First-principles data

## monoclinic Ca2Sn3O8 (C2/m)
HSE06 results
phonon thermal conductivity κph at room temperature in the best heat-conducting direction, calculated with HSE06: 12.60 W/m·K

## La2ZrO5 (Pnma)
HSE06 results
phonon thermal conductivity κph at room temperature in the best heat-conducting direction, calculated with HSE06: 4.08 W/m·K

## rhombohedral MgHfO3 (R-3), temperature: 300
HSE06 results
phonon thermal conductivity κph at room temperature in the best heat-conducting direction, calculated with HSE06: 8.78 W/m·K
mean phonon thermal conductivity κph at room temperature for isotopically pure material (Boltzmann transport, HSE06): 8.83 W/m·K
Γ_4ph/Γ_total of heat-carrying modes (300 K, BTE, HSE06): 5.5 %
κ-weighted median phonon MFP (HSE06, BTE, 300 K): 77.5 nm
κL along a at room temperature (HSE06, BTE): 8.78 W/m·K
lattice thermal conductivity κb at room temperature from HSE06 BTE calculations: 8.78 W/m·K

## chalcopyrite ZnSiAs2 (I-42d)
HSE06 results
phonon thermal conductivity κph at room temperature in the best heat-conducting direction, calculated with HSE06: 21.24 W/m·K